{"compound": "MgZnO2 (Pmc21) with Nb on 12.5% of the Mg sites (2.6×10²¹ cm⁻³)", "system": "ordered alloy, periodic array of neutral dopants, at the undoped r2SCAN lattice, no spin-orbit coupling", "method": "TASK on r2SCAN geometries", "remark": "not checked against measurements", "theoretical mean position of the majority-spin Nb d level in the band gap with respect to the valence band top [eV]": 3.53, "theoretical E_min(Nb d, majority spin, gap) − E_VBM [eV]": 3.50, "theoretical top of the majority-spin Nb d impurity band in the band gap, measured from the valence band maximum [eV]": 3.56, "percent occupancy of the majority-spin Nb d level in the forbidden gap [%]": 100, "fraction on Nb of the majority-spin Nb d level in the gap [%]": 79}